Calculated properties

[r2SCAN meta-GGA] ZnBaP2O7(010) slab (P-1), outermost layer ZnO2, subsurface O, from the bulk band edges: ionization energy = 7.25 eV
[r2SCAN meta-GGA] skutterudite Co2Ge3S3(01-12) slab, outermost layer Ge2S2, subsurface Co2GeS: work function = 4.83 eV